DFT results

formula & space group & system & theory & remark & result \\
\hline
Na2CdSTe & P3m1 & - & N12-SX & - & calculated bandgap energy 2.24 eV \\
rhombohedral ordered CdS$_{0.125}$Se$_{0.125}$Te$_{0.75}$ & R3m & neutral $\mathrm{S_{Te}}$ (site 4 of 6), cell size N$_{atoms}$ = 48 & HSE & - & calculated largest energy gap near the Fermi level 1.077 eV; calculated energy of the lowest unoccupied state relative to the highest occupied state 1.077 eV \\
tetragonal BiHfMg & I4/mmm & $\mathrm{Mo_{Hf}}$, site fraction 1/10 & r²SCAN & - & substitution energy 1.22 eV \\
tetragonal AgY$_{5}$(101) & P4/mmm & 13.6 Å thick film & r²SCAN & - & E$_{vac}$ − E$_{F}$ 3.01 eV \\
trigonal Nb$_{2}$Ru$_{6}$TaTi$_{3}$ & P$\bar{3}$m1 & - & r²SCAN & - & density of states within about 0.4 eV of the Fermi energy 1.044 states/eV per atom \\
YTi2Co3 & P4/mmm & (110) surface, 8.4 Å film & vdW-DF-C09 & - & E$_{vac}$ − E$_{F}$ 3.20 eV \\
MgZrN2 & I41/amd & (110) surface, 7.9 Å film & HISS & - & electron affinity (EA) 2.29 eV \\
rhombohedral IrO$_{3}$ & R$\bar{3}$c & neutral $\mathrm{V_{Ir}}$, cell size N$_{atoms}$ = 32 & r²SCAN & - & density of states within about 0.4 eV of the Fermi energy 0.452 states/eV per atom \\
monoclinic GaO$_{5}$SrTa(010) & C2/c & 9.2 Å thick film & GGA-PBEsol & - & surface energy γ 2.19 J m⁻² \\
tetragonal CuGeZr & P4/nmm & $\mathrm{Ag_{Cu}}$, site fraction 1/8 & r²SCAN & - & substitution energy 0.73 eV \\
rhombohedral Co$_{2}$Pd$_{3}$ & R$\bar{3}$m & neutral $\mathrm{V_{Pd}}$ (next to 3 Co and 9 Pd), cell size N$_{atoms}$ = 35 & r²SCAN & doubtful: the cells may differ in a second way, such as a distortion that only some of them made, so their differences needn't come from the stated change & density of states within about 0.4 eV of the Fermi energy 0.968 states/eV per atom; spin polarization P close to the Fermi level -52.27 % \\
MgZn3Si2O8 & C2 & neutral Si vacancy, 28-atom cell & LDA & - & total spin moment per cell 4 Bohr magnetons; largest on-site spin moment 0.844 Bohr magnetons \\
tetragonal Fe$_{3}$LaTa$_{2}$ & P4/mmm & - & optPBE-vdW & doubtful: it includes the strain energy of another functional's geometry & ΔE$_{f}$ -0.04 eV per atom \\
tetragonal Cu$_{2}$Sc$_{3}$Zn & P4/mmm & - & GGA-PBEsol & - & ΔE$_{f}$ -0.31 eV per atom \\
rhombohedral Si$_{2}$Sn$_{2}$Ti$_{6}$Zr & R3m & - & PET-OMAD-S (machine-learned potential) & - & incompressibility 121 GPa \\
monoclinic Cl$_{2}$H$_{3}$Rb$_{5}$(010) & C2/m & 8.7 Å thick film & HSE & doubtful: the cells may differ in a second way, such as a distortion that only some of them made, so their differences needn't come from the stated change & ionisation energy 4.24 eV \\